First-principles data

chalcopyrite CdGeP2 in I-42d, Pt substituting for Ge, 1 in 8; N12; computed widest gap near the Fermi level 0.271 eV; computed gap between filled and empty levels 0.000 eV [expt.: undoped CdGeP2 (chalcopyrite, I-42d): band gap = 1.72 eV (298 K, direct)]
SnBe2SiSb4 in I-4; PBEsol; bulk modulus 56 GPa
(010)-oriented wolframite-type magnesium molybdate surface in P2/c, film 11.4 angstroms in thickness; r2SCAN+D3(BJ)-ATM; surface energy 0.72 J/m²
OsMn4Ge in Cmmm; r2SCAN; lattice constant a 3.968 Å; lattice constant b 10.70 Å; lattice constant c 3.929 Å; density 9.611 g/cm³; mean distance to the nearest neighbour 2.644 Å; mean distance from Ge to its 12 nearest neighbours 2.700 Å
SrPt3Si2 in P63/mmc; HSE06; computed band gap 0.00 eV
SnGaY2Ge in P21/m, Cd-on-Ga substitution, 1 of 6 replaced; PET-OMAD-S (machine-learned potential); substitution energy 0.82 eV
tetragonal silver indium diselenide, Cr-on-In substitution, 1 of 8 replaced; r2SCAN+rVV10; net spin moment of the cell 3 μB; largest spin moment on one atom 3.184 μB
germanium phosphide in R3m; rVV10; formation energy -0.01 eV per atom [expt.: GeP (C2/m): formation enthalpy = -21 kJ/mol (298.15 K)]
Ru5W, film with its surfaces parallel to the (10-10) planes, ~8 Å thick ({11-20} of the parent hexagonal lattice); HSE06; density of states within about 0.2 eV of the Fermi level 0.883 states/eV per atom
delafossite CoPtO2, Sb-on-Co substitution, 1 of 7 replaced; r2SCAN (remark: doubtful); substitution energy 3.32 eV
CaVB4 in P6/mmm, (11-20) surface, 7.6 Å film; HSE06; work function 3.41 eV
(001)-oriented InPd2 surface in Pnma, film 12.4 angstroms in thickness; PET-OMAD-S (machine-learned potential); surface energy 1.38 J/m²
Rh3Ir3Sc2B4 in P2/m; SOGGA11; density of states within about 0.4 eV of the Fermi level 0.387 states/eV per atom
GaHgCdLiTe4 in I-4; PBEsol+D3(BJ); longitudinal speed of sound in a polycrystal 3.087 km/s; transverse speed of sound in a polycrystal 1.461 km/s; elastic Debye temperature 156.0 K
Nb2Cu3O8 in P-1, W-on-Nb substitution, 1 of 4 replaced; PBEsol (remark: not the ground state); substitution energy 1.00 eV
(100)-oriented Al5Co2Hf surface in I4/mmm, film 9.8 angstroms in thickness; HSE06; work function 4.45 eV
SnGeSSe3 in P21/m, Cl-on-S substitution, 1 of 4 replaced; r2SCAN+D3(BJ); computed widest gap near the Fermi level 0.428 eV; computed gap between filled and empty levels 0.000 eV
AgCuAsO4 in I-4; r2SCAN; net magnetic moment 0.14 μB per atom
InGeTe3 in P-31m, 2D sheet, number of layers: 2; rVV10; ionization potential 5.33 eV
GaRh5S8 in F222, neutral interstitial H, 28 atoms per supercell; r2SCAN; largest shift of a host atom 0.188 Å
W2SeTe3, 2D sheet; LDA (remark: doubtful); electron affinity 3.68 eV
BiZnZr6Sb in P-6; OFR2; density of states within about 0.4 eV of the Fermi level 0.710 states/eV per atom
AcHO2 in P21/m, (100) surface, 17.3 Å film; HSE06; surface energy 0.47 J/m²
BaTlAs in P3m1, (11-20) surface, 4.6 Å film; r2SCAN (remark: doubtful); work function 3.02 eV